{"compound": "KNaSmTaO5", "space_group": "P4/nmm", "system": "V_K defect", "method": "r2SCAN with HSE06 band edges", "remark": "further charges may be stable", "no. of unpaired electrons for defect charge 0": 1, "no. of unpaired electrons for defect charge -1": 0.00}